Simulation summary

According to HSE06 at r2SCAN's lattice, a silicon–boron defect pair (Si(Hf)–B(Si)) in HfSiO4 in I41/amd, #141 (charge state -1, Cs symmetry) has a mean bond length d_B–O from the defect B to its 2 nearest O atoms (96-atom host supercell, 1×1×1 k-mesh) of 1.447 Å.